1. NiPd₁₁Tl₄H₃ [P4/mmm, tetragonal]: DFT (r2SCAN) formation energy -0.23 eV/atom
2. VS (vanadium monosulfide) [Pmmn, orthorhombic]: PBEsol+DMFT at 600 K magnetic ions' share of the states at the poorer edge of the gap by DMFT, taken as 0 if there is no gap or a wide band sets it 86 %
3. TiCrMnC [P4/nmm, tetragonal]: DFT (PBEsol) formation energy -0.38 eV/atom
4. CaAgCoF6 [C2]: r²SCAN+U volume 14.4 Å³/atom
5. CoAl₃O₆ [R32, rhombohedral]: DFT (r2SCAN) net magnetic moment 0.00 μB/atom
6. Sc₂ZrTaN₅ [P1̄, triclinic]: DFT (r2SCAN) formation energy -1.76 eV/atom
7. CrF5 [Pbcm]: derived from the RPA on the spins' coupling (on r²SCAN+U's orbitals) lead of the best antiparallel order over parallel spins by the RPA 3 meV per magnetic atom
8. Li₂FeP₄O₁₂ [C2, monoclinic]: hybrid DFT (HSE06) net magnetic moment 0.00 μB/atom
9. Ag₂MgGeTe₄ [I4̄2m, tetragonal]: r²SCAN+rVV10 density 5.43 g/cm³, energy above competing phases 37 meV/atom, cohesive energy 3.06 eV/atom
10. Ca₂B₆O₁₁ (dicalcium hexaborate) [P4bm, tetragonal]: DFT (r2SCAN) density 3.23 g/cm³, energy above competing phases 143 meV/atom, cohesive energy 6.50 eV/atom
11. EuPtTiTe₅ [Cmmm, orthorhombic]: DFT (r2SCAN) formation energy -0.66 eV/atom
12. CuAu₂TiSe₄ [P2/m, monoclinic]: r²SCAN+rVV10 formation energy -0.48 eV/atom